Computed values

1. Al2AsSb in C2/m, Ge substituting for Sb, 1 in 18: DFT-r2SCAN electronic DOS in a window of about ±0.4 eV centered on the Fermi energy 0.334 states/eV per atom
2. Sc₂AuAl₃ in #194: r2SCAN+SOC (remark: doubtful: it includes the strain energy of another functional's geometry) formation enthalpy -0.69 eV/atom
3. MgYAuCu, (110) film, about 7 Å thick, with Li for the outermost Au: HISS+SOC calculated bandgap energy 0.00 eV
4. Sr₃Ta₂TiO₉ in #164, point defect V(O)× (next to 1 Ta and 1 Ti), 30-atom cell: vdW-DF-cx electronic DOS in a window of about ±0.4 eV centered on the Fermi energy 0.300 states/eV per atom
5. TaAs in I41md, Pb substituting for As, 1 in 18: DFT-r2SCAN a-axis length 3.466 Å, lattice parameter c 11.73 Å, average bond length at the dopant site (6 nearest neighbors) 2.750 Å, relative change in volume per atom 1.468 %
6. Na₂MgSnSe₄ in #82, (100) slab, 17.2 Å film: DFT-HSE06 (remark: doubtful: it includes the strain energy of another functional's geometry) surface formation energy 0.32 J m⁻²
7. Ti₃Se in #82: DFT (LDA) electronic DOS in a window of about ±0.4 eV centered on the Fermi energy 0.921 states/eV per atom
8. Sc₅FeZn₄ in #123, (110) slab, 4.6 Å film: SevenNet-l3i5 (machine-learned potential) surface formation energy 0.79 J m⁻²
9. TiCo₅ in #65, (100) slab, 3.5 Å film: DFT-PBEsol (remark: doubtful) magnetization M 1.04 μB per atom
10. MnAl6 in Cmcm, Pt substituting for Al (site 2 of 3), 1 in 24: DFT-PBEsol electronic DOS in a window of about ±0.4 eV centered on the Fermi energy 0.400 states/eV per atom
11. Sc2AlNbO7 in Cm, (010) surface, 4.4 Å film: DFT-HSE06 calculated min. direct gap 5.057 eV
12. ScTi₂N₂ in #71: DFT-HSE06 calculated bandgap energy 0.00 eV
13. Zr4VCN4 in P1: DFT-r2SCAN a-axis length 3.208 Å, lattice parameter b 3.208 Å, lattice parameter c 13.06 Å
14. MnFe₃Zn₂Al₂ in #69: DFT-PBEsol magnetization M 1.08 μB per atom
15. Hf₅Si₃ in #193, point defect Au(Hf) (8-fold site), 1 in 20: TASK electronic DOS in a window of about ±0.4 eV centered on the Fermi energy 0.439 states/eV per atom
16. Sc₃InGaN₅ in #160: SCAN0 calculated maximum gap around the Fermi energy 2.737 eV, calculated gap between the highest occupied and lowest unoccupied levels 2.737 eV
17. CsNaHgTe2 in I-4m2, neutral Te-on-Hg antisite, 45-atom cell, from the pure elements: rSCAN (remark: doubtful: it includes the strain energy of another functional's geometry) formation energy E_f 1.16 eV
18. InSbGeTe₄ in #160, point defect V(Sb)×, 28-atom cell: N12-SX (remark: doubtful) net μ_spin per cell 0.249 μB, largest atomic spin magnetic moment 0.044 μB
19. Ba₂Sn₂S₅O in #139: DFT-r2SCAN atomic volume 23.6 Å³ per atom
20. Y₃O in #182, point defect Oᵢ×, 24-atom cell: DFT-r2SCAN electronic DOS in a window of about ±0.4 eV centered on the Fermi energy 1.024 states/eV per atom
21. Ti8C3N2 in C2/m, (110) surface, 5.1 Å film: DFT-HSE06 (remark: doubtful: it includes the strain energy of another functional's geometry) surface formation energy 2.55 J m⁻²
22. Cd₃Zn₃S₄Se₂ in #5, (100) slab, 18.1 Å film: EV93 conduction band minimum below the vacuum level 3.50 eV
23. Sc4Co2Au, (0001) film, about 14 Å thick (on the ordered crystal's own axes), with Y for the outermost Sc: MS1 electronic DOS in a window of about ±0.2 eV centered on the Fermi energy 0.603 states/eV per atom
24. Sn₄Ge₃ in #1, point defect Liᵢ×, 28-atom cell, Ge-rich: DFT-PBEsol formation energy E_f -0.43 eV
25. Mn₂Fe₂Co in #160: DFT-r2SCAN elastic stiffness coefficient c33 631.6 GPa, elastic stiffness coefficient c44 141.6 GPa, Poisson's ratio (Voigt–Reuss–Hill average) 0.282, longitudinal wave speed c_L in a polycrystal 7.506 km/s, transverse sound velocity v_t of the polycrystalline aggregate 4.135 km/s, Debye temperature derived from elastic moduli 634.2 K
26. TiS₃ in #11, point defect Be(S) (site 3 of 3), 1 in 24: r2SCAN+rVV10 (remark: doubtful: the moment doesn't fit the electron count, so bands are partly filled on this k-mesh) net μ_spin per cell 0.823 μB, largest atomic spin magnetic moment 0.292 μB
27. YMn₂Ge₂ in #139: DFT-PBEsol formation enthalpy -0.53 eV/atom
28. Ga₅Al₃P₆As₂ in #8, point defect C(P) (site 4 of 6), 1 in 12: DFT-HSE06 (remark: doubtful: it includes the strain energy of another functional's geometry) energy of substitution 3.40 eV
29. SrVO₃ in #11, point defect Sb(V), 1 in 6: DFT-HSE06 (remark: doubtful) calculated maximum gap around the Fermi energy 1.536 eV
30. In₂Ga₂N₃As in #160, (112̄0) slab, 3.5 Å film: PET-OMat-S (machine-learned potential) surface formation energy 0.54 J m⁻²
31. ScAuAg in #123, (110) slab, 7.4 Å film: DFT-HSE06 calculated bandgap energy 0.00 eV
32. Ti₄MoIr₅ in #123, (101) slab, 8.5 Å film: DFT-r2SCAN surface formation energy 2.72 J m⁻²